formula; space group; system; functional; remark; result
Mo2N; I41/amd; free-standing 0.79 nm thick (001) film, 12 atomic layers, 300 K, current along the more conductive in-plane <100> axis; PBEsol on rescaled r2SCAN geometries; not checked against measurements; "ballistic electrical conductance per unit width with a rigid -0.2 eV shift of the Fermi level 8.30 G₀/nm; ballistic electrical conductance per unit width with a rigid -0.1 eV shift of the Fermi level 8.15 G₀/nm; ballistic electrical conductance per unit width with a rigid +0.1 eV shift of the Fermi level 7.34 G₀/nm; ballistic electrical conductance per unit width with a rigid +0.2 eV shift of the Fermi level 7.56 G₀/nm"
IrAl; Pm-3m; free-standing 0.43 nm thick (111) film, 5 atomic layers, both faces Al-terminated, 300 K, current along [1-21]; PBEsol + non-self-consistent spin-orbit coupling on rescaled r2SCAN geometries; "not checked against measurements; very sensitive to the Fermi level"; "width-normalized ballistic conductance 4.08 G₀/nm; area-normalized ballistic conductance 0.733 ×10¹⁵ S/m²; (G_bal/A)/(G_bal/A)_bulk 2.36; conductivity relative to bulk at the same constant relaxation time 1.46"
cubic intermetallic Mo₃Al; Pm3̄n, No. 223; freestanding (111) thin film (t = 0.75 nm), 11-atomic-layer slab, Al termination on both surfaces, 300 K, current ∥ [101̄]; PBEsol on rescaled r2SCAN geometries; not checked against measurements; "ballistic electrical conductance per unit width with a rigid -0.2 eV shift of the Fermi level 2.43 G₀/nm; ballistic electrical conductance per unit width with a rigid -0.1 eV shift of the Fermi level 2.07 G₀/nm; ballistic electrical conductance per unit width with a rigid +0.1 eV shift of the Fermi level 3.47 G₀/nm; ballistic electrical conductance per unit width with a rigid +0.2 eV shift of the Fermi level 2.59 G₀/nm"
Al3Sc; Pm-3m; free-standing 1.02 nm thick (100) film, 5 atomic layers, both faces Al-terminated, with 6 F atoms/nm² adsorbed in an ordered layer on the top face, 300 K, current along [010]; RPBE on rescaled r2SCAN geometries; not checked against measurements; "ballistic electrical conductance per unit width with a rigid -0.2 eV shift of the Fermi level 6.21 G₀/nm; ballistic electrical conductance per unit width with a rigid -0.1 eV shift of the Fermi level 5.77 G₀/nm; ballistic electrical conductance per unit width with a rigid +0.1 eV shift of the Fermi level 5.23 G₀/nm; ballistic electrical conductance per unit width with a rigid +0.2 eV shift of the Fermi level 6.13 G₀/nm"